Compound; Symmetry; System; Functional; Lowest optical phonon at the zone centre (negative if imaginary) [cm⁻¹]
trigonal Al2RhNi; P3m1; -; SevenNet-l3i5 (machine-learned potential); 85.91
rhombohedral SnCr2CoO6; R3; -; DFT-r2SCAN; 166.8
tetragonal Na2Cs2OAt2; I4/mmm; -; PBE0; -94.15
tetragonal AlAg5; P4/mmm; pressure: 6 GPa; EAM (force field); 62.54